Computed values

HSE06 gives CrB-type NbB (+3% isotropic strain within the (010) plane) a density of states within about 0.2 eV of the Fermi level of 0.199 states/eV per atom, a mean Fermi velocity of 6.050 10⁵ m/s, an energy relative to the unstrained cell of 39.60 meV/atom and a mean in-plane stress, positive in tension of 17.79 GPa. HSE06 predicts that cubic ZrAl₃ (pressurized to 3 GPa) has a computed band gap of 0.0 eV. In experiments on ZrAl3 (tetragonal, I4/mmm) at ambient pressure, the band gap is 0 eV (a metal, no gap). GGA-PBEsol gives NbTa₃ (P4/mmm, no. 123) (same cell size and shape as NbMo₃) a mean distance to the nearest neighbour of 2.738 Å and a mean distance from the Ta site to its 8 nearest neighbours of 2.738 Å. PET-MAD-S 1.6 (machine-learned potential) predicts that NaBiF₆ (P312, no. 149) has a lowest optical phonon at the zone centre (negative if imaginary) of 79.13 cm⁻¹.